Simulation summary

When the reaction Si2H6* + Cl* → SiH3SiH2* + HCl* on Si-terminated TaSi2(10-12) is calculated with harmonic transition-state theory on rev-vdW-DF2 (remark: this method missed its lab check on barriers; an adsorbate has partly split; a lower path, on which other bonds change too, may exist), the lg(kf/s⁻¹) at 200 °C, site-normalised, unit coverages is -7.0, the lg(kf/s⁻¹) at 300 °C, site-normalised, unit coverages is -3.2 and the lg(kf/s⁻¹) at 400 °C, site-normalised, unit coverages is -0.5.
We ran harmonic transition-state theory on RPBE//rev-vdW-DF2 on the elementary step Al(C2H5)(CH3O)* + * → Al(CH3O)* + C2H5* on Al-terminated Al3Ta(110) and found that its base-10 logarithm of the forward reaction rate constant in s⁻¹ at 200 °C is 0.3, its base-10 logarithm of the forward reaction rate constant in s⁻¹ at 300 °C is 2.3, its base-10 logarithm of the forward reaction rate constant in s⁻¹ at 400 °C is 3.8 and its log10 of the backward rate constant in site⁻¹ s⁻¹ at 300 °C and unit coverages is 9.9.
We ran harmonic transition-state theory on RPBE//rev-vdW-DF2 on the reaction CH3C(O)2CHC(CH3)O* → CH3C(CH)O* + CH3C(O)O* on Cu(111) and found that its base-10 logarithm of the forward reaction rate constant in s⁻¹ at 200 °C is 10.2, its base-10 logarithm of the forward reaction rate constant in s⁻¹ at 300 °C is 10.8, its base-10 logarithm of the forward reaction rate constant in s⁻¹ at 400 °C is 11.3 and its log10 of the backward rate constant in site⁻¹ s⁻¹ at 300 °C and unit coverages is -4.2.
When HCOOH* dissociation to CHOH* and O* on the Mo(110) surface at a Cp precoverage of 2.3 nm⁻² (1.75 nm² cell) is calculated with harmonic transition-state theory on RPBE//rev-vdW-DF2 (remark: the barrier may be too high, as the path starts above the reactants' lowest state), the base-10 logarithm of the forward reaction rate constant in s⁻¹ at 200 °C is 9.1, the base-10 logarithm of the forward reaction rate constant in s⁻¹ at 300 °C is 9.7, the base-10 logarithm of the forward reaction rate constant in s⁻¹ at 400 °C is 10.2 and the log10 of the backward rate constant in site⁻¹ s⁻¹ at 300 °C and unit coverages is -0.5.
When the dissociation of adsorbed 1,3-cyclohexadiene into adsorbed cyclo[CH2CHCHCHCHCH] and adsorbed H on Ir(111) (chd: 1,3-cyclohexadiene) is calculated with harmonic transition-state theory on optB88-vdW//rev-vdW-DF2 (remark: the same calculation in rev-vdW-DF2 missed its lab check on barriers), the base-10 logarithm of the forward reaction rate constant in s⁻¹ at 200 °C is 8.2, the base-10 logarithm of the forward reaction rate constant in s⁻¹ at 300 °C is 9.0, the base-10 logarithm of the forward reaction rate constant in s⁻¹ at 400 °C is 9.6, the log10 of the backward rate constant in site⁻¹ s⁻¹ at 300 °C and unit coverages is 4.3 and the base-10 logarithm of the reactive sticking coefficient at 300 °C is 0.0.
When the reaction SiI2CH2CHCH2* → SiICH2CHCH2* + I* on Si-terminated MnP-type RhSi(011) (axes b < a < c) is calculated with harmonic transition-state theory on RPBE//rev-vdW-DF2 (remark: no saddle, as the path falls straight to the products), the base-10 logarithm of the forward reaction rate constant in s⁻¹ at 200 °C is 10.1, the base-10 logarithm of the forward reaction rate constant in s⁻¹ at 300 °C is 10.6, the base-10 logarithm of the forward reaction rate constant in s⁻¹ at 400 °C is 10.9 and the log10 of the backward rate constant in site⁻¹ s⁻¹ at 300 °C and unit coverages is 8.1.
We ran harmonic transition-state theory on r²SCAN+rVV10//rev-vdW-DF2 on the dissociation of adsorbed CpH into adsorbed Cp and H on the Si-terminated NiSi2(111) surface (remark: the same calculation in rev-vdW-DF2 missed its lab check on barriers) and found that its base-10 logarithm of the forward reaction rate constant in s⁻¹ at 200 °C is 1.7, its base-10 logarithm of the forward reaction rate constant in s⁻¹ at 300 °C is 3.9, its base-10 logarithm of the forward reaction rate constant in s⁻¹ at 400 °C is 5.5, its log10 of the backward rate constant in site⁻¹ s⁻¹ at 300 °C and unit coverages is 4.3 and its base-10 logarithm of the reactive sticking coefficient at 300 °C is -0.6.
When *CH3C(C)OH → *CH3C(C)O + *H over Ru(0001) is calculated with harmonic transition-state theory on optB88-vdW//rev-vdW-DF2 (remark: the same calculation in rev-vdW-DF2 missed its lab check on barriers), the base-10 logarithm of the forward reaction rate constant in s⁻¹ at 200 °C is 8.7, the base-10 logarithm of the forward reaction rate constant in s⁻¹ at 300 °C is 9.6, the base-10 logarithm of the forward reaction rate constant in s⁻¹ at 400 °C is 10.2 and the log10 of the backward rate constant in site⁻¹ s⁻¹ at 300 °C and unit coverages is 7.3.
When the reaction CH2* → CH* + H* on Al/Co-terminated CoAl(110) is calculated with harmonic transition-state theory on optB88-vdW//rev-vdW-DF2 (remark: the same calculation in rev-vdW-DF2 missed its lab check on barriers), the base-10 logarithm of the forward reaction rate constant in s⁻¹ at 200 °C is 12.7, the base-10 logarithm of the forward reaction rate constant in s⁻¹ at 300 °C is 12.8, the base-10 logarithm of the forward reaction rate constant in s⁻¹ at 400 °C is 12.8 and the log10 of the backward rate constant in site⁻¹ s⁻¹ at 300 °C and unit coverages is 6.9.
When the reaction Ti(N(CH3)2)3* → Ti(N(CH3)2)2* + N(CH3)2* on Si-terminated C49-TiSi2(021) (axes a < c < b) is calculated with harmonic transition-state theory on optB88-vdW//rev-vdW-DF2 (remark: the same calculation in rev-vdW-DF2 missed its lab check on barriers), the base-10 logarithm of the forward reaction rate constant in s⁻¹ at 200 °C is 11.3, the base-10 logarithm of the forward reaction rate constant in s⁻¹ at 300 °C is 11.6, the base-10 logarithm of the forward reaction rate constant in s⁻¹ at 400 °C is 11.8 and the log10 of the backward rate constant in site⁻¹ s⁻¹ at 300 °C and unit coverages is 6.3.
When the reaction CF2O* → CFO* + F* on Rh(211) is calculated with harmonic transition-state theory on optB88-vdW//rev-vdW-DF2 (remark: the same calculation in rev-vdW-DF2 missed its lab check on barriers), the base-10 logarithm of the forward reaction rate constant in s⁻¹ at 200 °C is 11.0, the base-10 logarithm of the forward reaction rate constant in s⁻¹ at 300 °C is 11.4, the base-10 logarithm of the forward reaction rate constant in s⁻¹ at 400 °C is 11.7, the log10 of the backward rate constant in site⁻¹ s⁻¹ at 300 °C and unit coverages is 1.2 and the base-10 logarithm of the reactive sticking coefficient at 300 °C is 0.0.
When the reaction CH3NHCH2CH2N(CH3)CH3* → CH3N(CH3)CH2CH2NCH3* + H* on Si-terminated CoSi2(111) is calculated with harmonic transition-state theory on RPBE//rev-vdW-DF2, the base-10 logarithm of the forward reaction rate constant in s⁻¹ at 200 °C is 7.0, the base-10 logarithm of the forward reaction rate constant in s⁻¹ at 300 °C is 8.1, the base-10 logarithm of the forward reaction rate constant in s⁻¹ at 400 °C is 8.9, the log10 of the backward rate constant in site⁻¹ s⁻¹ at 300 °C and unit coverages is 6.7 and the base-10 logarithm of the reactive sticking coefficient at 300 °C is -11.4.